Calculated properties

Compound; Space group; System; Theory; Result
(001) scheelite-type SrMoO4 surface; -; t_film = 6.1 Å; GGA-PBE; "mean distance to the closest neighbouring atom 1.903 Å; vertical distance between the film's topmost and bottommost nuclei 4.889 Å; shortest interatomic distance 1.759 Å"
GaAl5N6; P31m; (10-10) surface, 4.7 Å film; GGA-PBE; "mean distance to the closest neighbouring atom 1.837 Å; vertical distance between the film's topmost and bottommost nuclei 3.264 Å; shortest interatomic distance 1.799 Å"
(10-10) Sc2GaN3 surface; P-3m1; t_film = 5.4 Å; GGA-PBEsol; "mean distance to the closest neighbouring atom 1.958 Å; vertical distance between the film's topmost and bottommost nuclei 4.985 Å; shortest interatomic distance 1.850 Å"
WMoO6; Pmn21; freestanding sheet, number of layers: 2; rev-vdW-DF2; "mean distance to the closest neighbouring atom 1.788 Å; height difference Δz between the highest and lowest atoms 13.61 Å; mean interlayer d-spacing 7.224 Å"
(11-20) Ti2CO surface; R-3m; t_film = 4.5 Å; GGA-PBEsol; "mean distance to the closest neighbouring atom 2.071 Å; vertical distance between the film's topmost and bottommost nuclei 3.116 Å; shortest interatomic distance 2.029 Å"
Pt; Fm-3m; (110) surface, 7.0 Å film; GGA-PBE; "mean distance to the closest neighbouring atom 2.672 Å; vertical distance between the film's topmost and bottommost nuclei 5.318 Å; shortest interatomic distance 2.659 Å"
(010) Bi2Se3 surface; Pnma; t_film = 6.2 Å; GGA-PBEsol; "mean distance to the closest neighbouring atom 2.680 Å; vertical distance between the film's topmost and bottommost nuclei 4.673 Å; shortest interatomic distance 2.611 Å"
TaCu; R-3m; (11-20) surface, 5.5 Å film; GGA-PBEsol; "mean distance to the closest neighbouring atom 2.546 Å; vertical distance between the film's topmost and bottommost nuclei 3.877 Å; shortest interatomic distance 2.492 Å"